Calculated properties

- Li2Y3CuSn3 (Amm2): r²SCAN magnetic moment 0.0 Bohr magnetons per atom
- beta-Ca$_3$Al$_2$N$_4$: r²SCAN magnetic moment 0.0 Bohr magnetons per atom
- LuOs$_2$Si$_2$ (I4/mmm): r²SCAN magnetic moment 0.0 Bohr magnetons per atom
- orthorhombic perovskite LaYO$_3$: r2SCAN+rVV10 magnetic moment 0.0 Bohr magnetons per atom
- Li$_5$Mn$_2$BiN$_2$ (Cmcm): r²SCAN magnetic moment 0.0 Bohr magnetons per atom
- Bi2S11 (Pmn21): r²SCAN magnetic moment 0.0 Bohr magnetons per atom
- Cd$_2$Re$_6$O$_3$N$_9$ (R3): r²SCAN magnetic moment 0.0 Bohr magnetons per atom
- LiBeBO3 (P63/m): r²SCAN magnetic moment 0.0 Bohr magnetons per atom